RbLiZnS2 in C2/c, +1.5% biaxial strain in the (100) plane by r2SCAN -> length of lattice vector a 7.481 angstrom, cell length b 11.34 angstrom, unit cell dimension c 6.422 angstrom, calculated density 3.254 g/cc, average nearest-neighbour interatomic distance 2.597 angstrom, shortest center-to-vertex distance in the Zn coordination polyhedron 2.367 angstrom
AlB₂N₃ in I-4m2, No. 119, external pressure of 12 GPa by r2SCAN -> length of lattice vector a 2.678 angstrom, unit cell dimension c 11.77 angstrom, calculated density 3.567 g/cc, average nearest-neighbour interatomic distance 1.628 angstrom, shortest center-to-vertex distance in the N coordination polyhedron 1.592 angstrom, longest center-to-vertex distance in the N coordination polyhedron 1.600 angstrom
copper(III) fluoride in P6₃22, No. 182 by r2SCAN -> length of lattice vector a 4.692 angstrom, unit cell dimension c 4.453 angstrom, calculated density 4.716 g/cc, average nearest-neighbour interatomic distance 1.882 angstrom, shortest center-to-vertex distance in the F coordination polyhedron 1.882 angstrom, longest center-to-vertex distance in the F coordination polyhedron 1.882 angstrom
Ti3NbPt2 in P4/mmm by r2SCAN -> length of lattice vector a 3.242 angstrom, unit cell dimension c 9.193 angstrom, calculated density 10.77 g/cc, average nearest-neighbour interatomic distance 2.742 angstrom, average bond length from Pt to its 14 closest atoms 2.931 angstrom
RuCoNiAl3 in P4mm by r2SCAN -> length of lattice vector a 2.928 angstrom, unit cell dimension c 8.509 angstrom, calculated density 6.819 g/cc, average nearest-neighbour interatomic distance 2.497 angstrom, shortest center-to-vertex distance in the Al coordination polyhedron 2.464 angstrom, longest center-to-vertex distance in the Al coordination polyhedron 2.928 angstrom
Pd₂Pt in I4/mmm, No. 139 by r2SCAN -> length of lattice vector a 2.771 angstrom, unit cell dimension c 11.78 angstrom, calculated density 14.99 g/cc, average nearest-neighbour interatomic distance 2.769 angstrom
ordered PbHf₀.₅Zr₀.₅O₃ in P1, No. 1, external pressure of 1.5 GPa by PBEsol -> length of lattice vector a 4.114 angstrom, cell length b 5.810 angstrom, unit cell dimension c 5.874 angstrom, calculated density 9.227 g/cc, average nearest-neighbour interatomic distance 2.115 angstrom, shortest center-to-vertex distance in the Zr coordination polyhedron 2.000 angstrom
Ni₂CoFe in P4/mmm, No. 123, (001) plane strained biaxially by -1% by r2SCAN -> length of lattice vector a 3.447 angstrom, unit cell dimension c 3.617 angstrom, calculated density 8.971 g/cc, average nearest-neighbour interatomic distance 2.437 angstrom, shortest center-to-vertex distance in the Fe coordination polyhedron 2.437 angstrom, longest center-to-vertex distance in the Fe coordination polyhedron 2.498 angstrom
YSeF in P-6m2 by r2SCAN -> length of lattice vector a 3.975 angstrom, unit cell dimension c 4.004 angstrom, calculated density 5.665 g/cc, average nearest-neighbour interatomic distance 2.545 angstrom
MgCsSbBr₆ in P312, No. 149 by r2SCAN -> length of lattice vector a 7.103 angstrom, unit cell dimension c 8.233 angstrom, calculated density 3.501 g/cc, average nearest-neighbour interatomic distance 2.810 angstrom, shortest center-to-vertex distance in the Sb coordination polyhedron 2.820 angstrom, longest center-to-vertex distance in the Sb coordination polyhedron 2.820 angstrom
Mg3HgSe4 in P-43m, +2.4% biaxial strain in the (111) plane by r2SCAN -> length of lattice vector a 6.058 angstrom, calculated density 4.408 g/cc, average nearest-neighbour interatomic distance 2.594 angstrom, shortest center-to-vertex distance in the Se coordination polyhedron 2.576 angstrom, longest center-to-vertex distance in the Se coordination polyhedron 2.710 angstrom, ε_zz (z normal to the (111) plane) -1.919 %
CoFeBaP₂ in I-4m2, No. 119 by PBEsol -> length of lattice vector a 3.714 angstrom, unit cell dimension c 12.38 angstrom, calculated density 6.108 g/cc, average nearest-neighbour interatomic distance 2.399 angstrom
ZnMg₂SSe₂ in Cmc2₁, No. 36 by r2SCAN -> length of lattice vector a 12.33 angstrom, cell length b 7.062 angstrom, unit cell dimension c 6.575 angstrom, calculated density 3.526 g/cc, average nearest-neighbour interatomic distance 2.421 angstrom
TiNaKRbOF₅ in Imm2, No. 44 by HSE06 -> length of lattice vector a 5.970 angstrom, cell length b 5.978 angstrom, unit cell dimension c 8.503 angstrom, calculated density 3.353 g/cc, average nearest-neighbour interatomic distance 2.138 angstrom
Cu₃SbS₄ in P-43m, No. 215 by r2SCAN -> length of lattice vector a 5.373 angstrom, calculated density 4.716 g/cc, average nearest-neighbour interatomic distance 2.308 angstrom, average bond length from S to its 4 closest atoms 2.329 angstrom [experiment: Cu3SbS4 (famatinite, I-42m): density = 4.69 g/cm³ (299 K, X-ray cell volume)]
MgSrBaAs₂ in Cmc2₁, No. 36, external pressure of 1.5 GPa by r2SCAN -> length of lattice vector a 4.508 angstrom, cell length b 17.41 angstrom, unit cell dimension c 7.518 angstrom, calculated density 4.492 g/cc, average nearest-neighbour interatomic distance 2.875 angstrom, shortest center-to-vertex distance in the Sr coordination polyhedron 3.039 angstrom
LiCd2GaS4 in I-42m, -3% biaxial strain in the (001) plane by HSE06 -> length of lattice vector a 5.580 angstrom, unit cell dimension c 11.44 angstrom, calculated density 4.005 g/cc, average nearest-neighbour interatomic distance 2.363 angstrom, longest center-to-vertex distance in the S coordination polyhedron 2.524 angstrom, ε_zz (z normal to the (001) plane) 3.805 %
AlB2-type calcium disilicide, external pressure of 10 GPa by r2SCAN -> length of lattice vector a 3.941 angstrom, unit cell dimension c 3.994 angstrom, calculated density 2.976 g/cc, average nearest-neighbour interatomic distance 2.526 angstrom, shortest center-to-vertex distance in the Si coordination polyhedron 2.275 angstrom, longest center-to-vertex distance in the Si coordination polyhedron 2.275 angstrom [experiment: CaSi2 (R-3m) at ambient pressure: density = 2.5 g/cm³ (298 K)]
Al2CO in R-3m by r2SCAN -> length of lattice vector a 3.062 angstrom, unit cell dimension c 29.26 angstrom, calculated density 3.437 g/cc, average nearest-neighbour interatomic distance 1.950 angstrom [experiment: Al2CO (wurtzite type, P63mc): density = 3.09 g/cm³ (X-ray density, x-ray diffraction)]
zinc-blende cadmium telluride in F-43m, No. 216 by HSE06 -> length of lattice vector a 6.563 angstrom, calculated density 5.639 g/cc, average nearest-neighbour interatomic distance 2.842 angstrom, average bond length from Cd to its 4 closest atoms 2.842 angstrom [experiment: a = 6.48 Å (β, cubic), density = 5.85 g/cm³ (300 K)]
AlZr₂C in R3m, No. 160 by r2SCAN -> length of lattice vector a 3.307 angstrom, unit cell dimension c 22.04 angstrom, calculated density 5.286 g/cc, average nearest-neighbour interatomic distance 2.483 angstrom, average bond length from Zr to its 3 closest atoms 2.291 angstrom [experiment: AlZr2C (P63/mmc): density = 5.3 g/cm³ (theoretical density from lattice parameters)]
Zr₆C₂N in P-31m, No. 162 by r2SCAN -> length of lattice vector a 5.734 angstrom, unit cell dimension c 5.387 angstrom, calculated density 6.337 g/cc, average nearest-neighbour interatomic distance 2.289 angstrom
VPtS3Se in P3m1 by rVV10 -> length of lattice vector a 3.518 angstrom, unit cell dimension c 11.07 angstrom, calculated density 5.892 g/cc, average nearest-neighbour interatomic distance 2.436 angstrom
ordered Cs₁.₅Rb₀.₅S in P-4m2, No. 115, external pressure of 1 GPa by r2SCAN -> length of lattice vector a 5.603 angstrom, unit cell dimension c 7.920 angstrom, calculated density 3.662 g/cc, average nearest-neighbour interatomic distance 3.421 angstrom, shortest center-to-vertex distance in the Cs coordination polyhedron 3.401 angstrom, longest center-to-vertex distance in the Cs coordination polyhedron 3.460 angstrom
Hg₆MgSe₅Te₂ in R3m, No. 160 by r2SCAN -> length of lattice vector a 4.442 angstrom, unit cell dimension c 75.85 angstrom, calculated density 7.217 g/cc, average nearest-neighbour interatomic distance 2.689 angstrom
Sn₂AgNi₂Pd in Cmmm, No. 65, (100) plane strained biaxially by +1.6% by r2SCAN -> length of lattice vector a 5.383 angstrom, cell length b 9.439 angstrom, unit cell dimension c 4.269 angstrom, calculated density 8.714 g/cc, average nearest-neighbour interatomic distance 2.642 angstrom, shortest center-to-vertex distance in the Pd coordination polyhedron 2.691 angstrom
ordered Ga₀.₅Al₀.₅N in R3m, No. 160, (0001) plane strained biaxially by +2% by r2SCAN -> length of lattice vector a 3.200 angstrom, unit cell dimension c 15.26 angstrom, calculated density 4.592 g/cc, average nearest-neighbour interatomic distance 1.917 angstrom, shortest center-to-vertex distance in the N coordination polyhedron 1.886 angstrom, longest center-to-vertex distance in the N coordination polyhedron 1.965 angstrom
GaZn₂Ti₃ in P4/mmm, No. 123, (001) plane strained biaxially by -0.75% by r2SCAN -> length of lattice vector a 2.792 angstrom, unit cell dimension c 11.67 angstrom, calculated density 6.280 g/cc, average nearest-neighbour interatomic distance 2.767 angstrom, shortest center-to-vertex distance in the Ti coordination polyhedron 2.764 angstrom, longest center-to-vertex distance in the Ti coordination polyhedron 2.792 angstrom
ThLi₂Rb₂O₄ in C2/m, No. 12, (010) plane strained biaxially by +2.25% by r2SCAN -> length of lattice vector a 13.07 angstrom, cell length b 3.603 angstrom, unit cell dimension c 6.888 angstrom, calculated density 5.291 g/cc, average nearest-neighbour interatomic distance 2.259 angstrom, shortest center-to-vertex distance in the O coordination polyhedron 1.978 angstrom
DySBr in Pmmn, No. 59 by rVV10 -> length of lattice vector a 4.100 angstrom, cell length b 5.420 angstrom, unit cell dimension c 7.896 angstrom, calculated density 5.195 g/cc, average nearest-neighbour interatomic distance 2.777 angstrom [experiment: density = 5.24 g/cm³ (FeOCl type, X-ray density)]
BeMg3Te4 in Cm, -0.5% uniaxial strain along [010] by r2SCAN -> length of lattice vector a 14.73 angstrom, cell length b 4.368 angstrom, unit cell dimension c 7.736 angstrom, calculated density 4.006 g/cc, average nearest-neighbour interatomic distance 2.626 angstrom, shortest center-to-vertex distance in the Mg coordination polyhedron 2.747 angstrom
CoHf₂N in Cmcm, No. 63, uniaxial [010] strain of -1.6% by r2SCAN -> length of lattice vector a 3.142 angstrom, cell length b 15.54 angstrom, unit cell dimension c 4.490 angstrom, calculated density 13.03 g/cc, average nearest-neighbour interatomic distance 2.304 angstrom, shortest center-to-vertex distance in the Co coordination polyhedron 2.473 angstrom